Nb4O5 [P4_2/nmc, tetragonal]
functional: r2SCAN+rVV10//rev-vdW-DF2
remark: not checked against measurements; open d shells are described poorly without a U
harmonic formation enthalpy at 298 K relative to solid Nb and gaseous O2 at 1 bar: -2.455 eV/atom

HfOF2 in amorphous form, reaction Hf(CH3)3* + F* + Al(CH3)3(g) → Hf(CH3)4* + AlF(CH3)2(g) at a top Hf atom (originally bonded to 6 F), A = 1.39 nm² per surface cell
functional: RPBE//r2SCAN+rVV10
remark: not checked against measurements; one site of one small amorphous model
reaction energy of the ligand's uptake: 0.94 eV

pair of neutral He and Be atoms in vacuum, energies in the center-of-mass system, collision at zero impact parameter, lowest state found
functional: scalar-relativistic ωB97M-V
remark: not checked against measurements
closest-approach distance at 1 eV: 1.687 Å
closest-approach distance at 3 eV: 1.147 Å
closest-approach distance at 10 eV: 0.791 Å
closest-approach distance at 30 eV: 0.564 Å
closest-approach distance at 100 eV: 0.3455 Å
closest-approach distance at 300 eV: 0.1825 Å

gas-phase reaction e + GeBrI3 → GeBrI2 + I⁺ + 2e
functional: B2GP-PLYP-D3(BJ)//ωB97X-D3(BJ)
remark: not checked against measurements
thermodynamic threshold (T = 0 K): 12.64 eV

cubic indium oxide, defect pair of a vacancy on the In sublattice and a substitutional Zn impurity at the In site, charge -1, spin 1/2, on the In site with 6 O at a mean 2.18 Å and the In site with 6 O at a mean 2.19 Å, about C1 symmetry, nucleus: O with 1 Zn at 2.13 Å and 3 In at 2.17 to 2.20 Å, 2.88 Å from the atom with the most spin
functional: r2SCAN on HSE06 geometries
remark: in a test radical the isotropic part was over 25% off the all-electron value
¹⁷O Fermi contact term: -5.10 MHz
anisotropic ¹⁷O hyperfine coupling constant b (A∥ = a + 2b): -3.08 MHz

reaction of [SiH2(OH)(BH3)]⁻ with HF in water to give [BH4]⁻ and SiH2F(OH), 1 molar in pure water, molecules treated as undissociated, explicit solvent omitted
functional: ωB97M-V/SMD//B3LYP-D4
remark: ωB97M-V favors borates' fluorination far too much, to judge by measurements; the continuum hydrates HF too weakly; continuum solvation is poor at so high a charge
free energy of reaction ΔGr (T = 25 °C): -135.4 kJ/mol
ΔrE (electronic): -133.1 kJ/mol

gaseous ZrF4(C2H4), name: (ethylene)tetrafluorozirconium
functional: ωB97M-V//ωB97X-D3(BJ)
C 2p contribution to the orbital occupied by the extra electron at the optimized anion geometry: 68 %
Zr 4d contribution to the orbital occupied by the extra electron at the optimized anion geometry: 18 %
F 2p contribution to the orbital occupied by the extra electron at the optimized anion geometry: 5 %
√⟨r²⟩ of the excess-electron orbital at the anion's equilibrium structure: 1.8 Å

clean Cu(111), Co(CO)3(NO) adsorbed, supercell area 0.88 nm², p_gas = 10 Pa
functional: transition-state theory on optB88-vdW//r2SCAN+rVV10
remark: not checked against measurements
common logarithm of the fraction of sites occupied by the intact molecule at equilibrium at 250 °C, disregarding reactions: -9.2

the gas-phase dissociation ScEtCl2 → ScCl2 + C2H5
functional: CCSD(T)//ωB97X-D3(BJ)
remark: not checked against measurements
bond strength (BDE, 0 K): 3.24 eV

boron nitride (BN) [F-43m, cubic], vacancy on the N sublattice, charge +2, spin 1/2, about Td symmetry, nucleus: N with 4 B at 1.49 to 1.61 Å, 1.49 Å from the atom with the most spin, mean of 12 alike
functional: HSE06
¹⁴N Fermi contact hyperfine constant: -0.25 MHz
¹⁴N anisotropic hyperfine constant b (A∥ = a + 2b): 0.95 MHz
¹⁴N quadrupole coupling constant e²qQ/h: -0.53 MHz
nuclear quadrupole coupling asymmetry η: 0.34
Voronoi spin population of the atom: 0.013 electrons
p-orbital spin population in the atom's PAW sphere: 0.006 electrons

rutile tin dioxide, substitutional Au impurity at the Sn site, defects of charge +1, no scattering by free electrons or holes, mean over crystal directions
functional: PBEsol (partly with r2SCAN force constants) + T-matrix and Boltzmann transport
remark: the same calculation in r2SCAN missed its lab check on dopants that give free carriers; the defect's scattering is probably a little low
κ_lat(300 K) at a defect concentration of 1×10¹⁷ cm⁻³: 38.4 W/mK
lattice thermal conductivity at room temperature for a defect concentration of 1 × 10¹⁸ cm⁻³: 38.3 W/mK
phononic thermal conductivity at room temperature with 1 × 10¹⁹ defects per cubic centimetre: 37.6 W/mK
lattice thermal conductivity at room temperature for a defect concentration of 1 × 10²⁰ cm⁻³: 32.2 W/mK
lattice thermal conductivity at room temperature for a defect concentration of 1 × 10²¹ cm⁻³: 17.5 W/mK

the reaction PF2* → PF* + F* on Rh(211)
functional: harmonic transition-state theory on optB88-vdW//rev-vdW-DF2
remark: the same calculation in rev-vdW-DF2 missed its lab check on barriers
log₁₀ of the forward rate constant kf (s⁻¹) at 200 °C: 7.6
log₁₀ of the forward rate constant kf (s⁻¹) at 300 °C: 8.5
log₁₀ of the forward rate constant kf (s⁻¹) at 400 °C: 9.2
base-10 logarithm of the per-site reverse rate constant in s⁻¹ at 300 °C and unit coverages: 2.4

N-substituted hexagonal MoSi2(10-11) (one Mo site, 1.2 Å below the Si-terminated surface), N does not stay on-site when relaxed
functional: BEEF-vdW on rescaled rev-vdW-DF2 geometries
remark: the same calculation in rev-vdW-DF2 missed its lab check on pure metals
substitution energy E_sub with NH3 gas minus 3/2 H2 as the N reservoir and solid Mo as the Mo reservoir: 1.87 eV
segregation energy E_seg with respect to the same type of site at a depth of 4.6 Å (negative if this site is favoured): -2.81 eV

amorphous Ta2O5 surface bearing 4.7 OH groups per nm², reaction HfCp(OMe)3 → Hf(C5H5)(OMe)2* + OMe* (HfCp(OMe)3 = (cyclopentadienyl)trimethoxohafnium), slab cell with a surface area of 1.27 nm²
functional: optB88-vdW//r2SCAN+rVV10
remark: r2SCAN+rVV10 missed its lab check on barriers; crowded by its periodic images; one patch of a glass that a learned potential made; the saddle may be that of another motion; the slab has a lower form
apparent barrier (transition state vs. separated reactants): -1.72 eV

O dangling bond (backed by one Ge) near the interface of GeO2 on Ge(001), 5.0 Å into the amorphous GeO2 from interface 2, total charge 0, reaction: O-H + H′2 → O-H′ + HH′
functional: HISS
remark: one path at one site in one model; not checked against measurements
Ea (forward): 3.04 eV
reverse barrier: 3.04 eV
ΔE = E_final − E_initial: 0.00 eV

polar orthorhombic zirconia, substitutional Cr impurity at the Zr site
functional: HSE06
remark: less sure for a partly filled d or f shell; the host's gap may be too narrow; this method missed its lab check
charge-state transition level (2−/−) referenced to the VBM: 4.18 eV
charge-state transition level (2−/−) under the CBM: 1.34 eV